Simulation summary

crystal & symmetry & system & method & result & experimental value \\
\hline
monoclinic BaPtV2O8 & C2/m & - & DFT-HSE06 & calculated direct band gap 3.47 eV & - \\
rhombohedral RbScP2O7 & R3m & - & DFT-PBEsol & calculated direct band gap 4.44 eV & - \\
monoclinic Sb3S4Cl & C2/m & - & DFT-HSE06 & calculated direct band gap 0.95 eV; calculated E_gap with SO coupling 0.42 eV & - \\
dolomite-type MgCd(CO3)2 & R-3 & - & DFT-HSE06 & calculated direct band gap 6.51 eV & - \\
triclinic KSb2(PO4)(SO4)2 & P-1 & - & DFT-r2SCAN & calculated direct band gap 4.82 eV & - \\
monoclinic Sr2LuNbO6 & P21/c & - & DFT-HSE06 & calculated direct band gap 4.88 eV & - \\
tetragonal Cs2CrSnCl6 & I4/mmm & - & DFT-HSE06 & calculated direct band gap 1.64 eV & - \\
orthorhombic CuGaS2 & Pmc21 & spin-restricted & DFT-HSE06 & calculated direct band gap 1.88 eV; density ρ 4.33 g cm⁻³ & CuGaS2 (chalcopyrite, I-42d): band gap = 2.4 eV (direct), density = 4.35 g/cm³ \\
tetragonal RbScF4 & P4/mmm & - & DFT-HSE06 & calculated direct band gap 8.31 eV & - \\
orthorhombic Tl2TiO3 & Pnma & - & DFT-HSE06 & calculated direct band gap 2.69 eV; calculated E_gap with SO coupling 2.47 eV & - \\
cubic perovskite CsCaF3 & - & - & r2SCAN+rVV10 & calculated direct band gap 8.08 eV & - \\
orthorhombic IrPSe & Pmn21 & - & DFT-HSE06 & calculated direct band gap 2.62 eV & - \\
orthorhombic Cs2PdI2Br4 & Imm2 & - & DFT-HSE06 & calculated direct band gap 0.84 eV & - \\
triclinic NaIO3·H2O & P1 & - & DFT-HSE06 & calculated direct band gap 4.65 eV & - \\
LaScS3 & Pnma & - & DFT-HSE06 & calculated direct band gap 2.78 eV & - \\
TlVO3 & Pbcm & - & DFT-HSE06 & calculated direct band gap 4.08 eV & - \\